[LAK on r2SCAN geometries] amorphous InGaZnO4 of low density (5.24 g/cm³), In atom (bonded to 5 O at 2.05 to 2.38 Å), defect-free, quenched sample 8 (remark: such values missed their lab check, which had only other elements; a learned potential made the glass): C_Q(¹¹⁵In) = 142 MHz
[r2SCAN meta-GGA] amorphous In-Ga-Zn oxide (In:Ga:Zn = 4:1:1), In atom (bonded to 6 O; 2.78 Å from the defect) at an O vacancy holding two H (charge +2; as one H on metal and a hydroxyl; the missing O was bonded to 4 In; nearest metals In at 2.1 Å, In at 2.2 Å, In at 2.3 Å, In at 2.7 Å and In at 3.6 Å) (remark: such values missed their lab check, which had only other elements; a learned potential made the glass; includes a lasting rearrangement of the glass): C_Q(¹¹⁵In) = 114 MHz, η (EFG) = 0.31
[LAK on r2SCAN geometries] In-Ga-Zn oxide (amorphous, 4:2:3 metal atomic ratio), In atom (bonded to 5 O; 2.64 Å from the defect) at interstitial H (charge -1; as a hydroxyl; nearest metals Zn at 2.6 Å, In at 2.6 Å, In at 2.7 Å, Ga at 2.8 Å and Ga at 3.1 Å) (remark: such values missed their lab check, which had only other elements; a learned potential made the glass; it may ionize in a larger cell; metals trap two of the electrons, and in HSE06 such forms are almost never as stable as charge +1): C_Q(¹¹⁵In) = 193 MHz
[r2SCAN meta-GGA] amorphous In-Ga-Zn oxide (In:Ga:Zn = 10:1:1), In atom (bonded to 5 O; 3.18 Å from the defect) at an O vacancy (charge 0; the missing O was bonded to 3 In; nearest metals In at 1.8 Å, In at 1.8 Å, In at 3.0 Å, In at 3.2 Å and In at 3.5 Å) (remark: such values missed their lab check, which had only other elements; a learned potential made the glass): C_Q(¹¹⁵In) = 173 MHz, η (EFG) = 0.67
[r2SCAN meta-GGA] In-Ga-Zn oxide (amorphous, 2:1:2 metal atomic ratio), In atom (bonded to 4 O and 1 H; to 5 O without the defect; 2.10 Å from the defect) at an O vacancy holding one H (charge +1; as H on metal; the missing O was bonded to 3 In; nearest metals In at 2.1 Å, In at 2.1 Å, In at 2.6 Å, In at 3.3 Å and Zn at 3.5 Å) (remark: such values missed their lab check, which had only other elements; a learned potential made the glass; the sign means little, as η is near 1): C_Q(¹¹⁵In) = 110 MHz, η (EFG) = 0.94
[LAK on r2SCAN geometries] In-Ga-Zn oxide (amorphous, 2:1:3 metal atomic ratio), In atom (bonded to 5 O; to 4 O without the defect; 3.79 Å from the defect) at interstitial H (charge -1; as H on metal; nearest metals Zn at 1.6 Å, Zn at 1.9 Å, Zn at 2.8 Å, Zn at 3.0 Å and In at 3.1 Å) (remark: such values missed their lab check, which had only other elements; a learned potential made the glass; the structure isn't a minimum in HSE06; usually not the lowest form at this charge): C_Q(¹¹⁵In) = 138 MHz
[LAK on r2SCAN geometries] amorphous In-Ga oxide (In:Ga = 3:1), In atom (bonded to 5 O; 2.60 Å from the defect) at interstitial H (charge -1; as a hydroxyl; nearest metals In at 2.4 Å, In at 2.5 Å, In at 2.6 Å, Ga at 2.9 Å and In at 2.9 Å) (remark: such values missed their lab check, which had only other elements; a learned potential made the glass; it may ionize in a larger cell; metals trap two of the electrons, and in HSE06 such forms are almost never as stable as charge +1): C_Q(¹¹⁵In) = -185 MHz
[HSE06 on r2SCAN geometries] amorphous In2O3, In atom (bonded to 5 O and 1 H; to 6 O without the defect; 2.18 Å from the defect) at an O vacancy holding two H (charge 0; as two H on metals; the missing O was bonded to 4 In; nearest metals In at 2.0 Å, In at 2.2 Å, In at 2.3 Å, In at 2.6 Å and In at 3.7 Å) (remark: such values missed their lab check, which had only other elements; a learned potential made the glass): C_Q(¹¹⁵In) = 210 MHz
[LAK on r2SCAN geometries] In-Ga-Zn oxide (amorphous, 1:1:4 metal atomic ratio), In atom (with a share of the trapped electrons; neighbours O at 2.04, 2.17, 2.28 and 2.33 Å; nearest metal In at 2.77 Å; 4.16 Å from the defect) at interstitial H (charge -1; as a hydroxyl; nearest metals Ga at 2.5 Å, Zn at 2.7 Å, In at 2.8 Å, Ga at 3.4 Å and Zn at 3.6 Å) (remark: such values missed their lab check, which had only other elements; a learned potential made the glass; metals trap two of the electrons, and in HSE06 such forms are almost never as stable as charge +1; includes a lasting rearrangement of the glass): C_Q(¹¹⁵In) = -313 MHz, η (EFG) = 0.20